DFT-PBEsol predicts that the tetragonal In4Pd5Zr(110) surface (space group P4/mmm, no. 123) (4.7 Å thick film) has an electron work function of 4.33 eV.
DFT-PBEsol predicts that the point defect Ba_Cs in triclinic VCsS3 (space group P-1, no. 2) (doped with 25% barium) has a cell parameter a of 5.760 angstrom, a b-axis lattice constant of 7.160 angstrom, a unit-cell parameter c of 7.377 angstrom, an average distance from the impurity site to the 8 nearest atoms of 3.307 angstrom and a change in cell volume per atom of -4.164 %.
MACE-MPA-0 (machine-learned potential) predicts that tetragonal Al8Mn4ScHf (space group P4/mmm, no. 123) has an arithmetic mean of the Voigt and Reuss shear moduli of 74.54 GPa, a Hill-averaged Young's modulus of 178.5 GPa, a highest Γ-point phonon frequency of the simulation cell of 370.8 cm⁻¹, an enthalpy of mixing ΔH_mix from the I4/mmm end members ScMn2Al4 and HfMn2Al4 of 3.770 meV per atom, a Poisson's ratio (Hill) of 0.198 and a polycrystalline longitudinal elastic wave velocity vl of 6.167 km/s.
DFT (r2SCAN) predicts that a neutral Cu interstitial in Ga3Al3P4As2 (space group P-4m2) (24-atom cell) has a largest displacement of a host atom of 0.128 angstrom.